LaRhZn [Pnma] / r²SCAN / intraband plasma frequency 2.76 eV / Fermi-surface rms average of v_F 3.52 ×10⁵ m/s / product of electrical resistivity ρ and carrier mean free path λ 24.7 ×10⁻¹⁶ Ω m² / plasma frequency along the direction where it is lowest 2.24 eV / maximum plasma frequency 3.37 eV / resistivity × MFP along the best axis 16.6 ×10⁻¹⁶ Ω m²
PtV2S6 [C2/m] / r2SCAN+rVV10 / intraband plasma frequency 1.93 eV / Fermi-surface rms average of v_F 3.76 ×10⁵ m/s / product of electrical resistivity ρ and carrier mean free path λ 53.2 ×10⁻¹⁶ Ω m² / plasma frequency along the direction where it is lowest 0.51 eV / maximum plasma frequency 3.11 eV / resistivity × MFP along the best axis 22.2 ×10⁻¹⁶ Ω m²
Ba2Mn2P2N [No. 12] / r²SCAN / intraband plasma frequency 1.91 eV / Fermi-surface rms average of v_F 3.38 ×10⁵ m/s / product of electrical resistivity ρ and carrier mean free path λ 46.6 ×10⁻¹⁶ Ω m² / plasma frequency along the direction where it is lowest 0.44 eV / maximum plasma frequency 3.24 eV / resistivity × MFP along the best axis 16.3 ×10⁻¹⁶ Ω m²
Mg3Pd [Pmmn] / r²SCAN / intraband plasma frequency 6.44 eV / Fermi-surface rms average of v_F 8.82 ×10⁵ m/s / product of electrical resistivity ρ and carrier mean free path λ 11.2 ×10⁻¹⁶ Ω m² / plasma frequency along the direction where it is lowest 5.68 eV / maximum plasma frequency 7.52 eV / resistivity × MFP along the best axis 8.80 ×10⁻¹⁶ Ω m²
MgAg6In [No. 123] / r²SCAN / intraband plasma frequency 7.48 eV / Fermi-surface rms average of v_F 11.9 ×10⁵ m/s / product of electrical resistivity ρ and carrier mean free path λ 10.9 ×10⁻¹⁶ Ω m² / plasma frequency along the direction where it is lowest 7.34 eV / maximum plasma frequency 7.77 eV / resistivity × MFP along the best axis 10.2 ×10⁻¹⁶ Ω m²
Pd2AgTl [No. 123] / r²SCAN / intraband plasma frequency 3.83 eV / Fermi-surface rms average of v_F 7.80 ×10⁵ m/s / product of electrical resistivity ρ and carrier mean free path λ 27.6 ×10⁻¹⁶ Ω m² / plasma frequency along the direction where it is lowest 3.42 eV / maximum plasma frequency 4.53 eV / resistivity × MFP along the best axis 20.4 ×10⁻¹⁶ Ω m²
Y4Ni3Pd [No. 6] / r²SCAN / intraband plasma frequency 3.48 eV / Fermi-surface rms average of v_F 3.52 ×10⁵ m/s / product of electrical resistivity ρ and carrier mean free path λ 15.5 ×10⁻¹⁶ Ω m² / plasma frequency along the direction where it is lowest 2.71 eV / maximum plasma frequency 3.94 eV / resistivity × MFP along the best axis 12.6 ×10⁻¹⁶ Ω m²
La2IrPdSi4 [Amm2] / r²SCAN / intraband plasma frequency 4.32 eV / Fermi-surface rms average of v_F 5.71 ×10⁵ m/s / product of electrical resistivity ρ and carrier mean free path λ 16.0 ×10⁻¹⁶ Ω m² / plasma frequency along the direction where it is lowest 2.22 eV / maximum plasma frequency 5.19 eV / resistivity × MFP along the best axis 10.8 ×10⁻¹⁶ Ω m²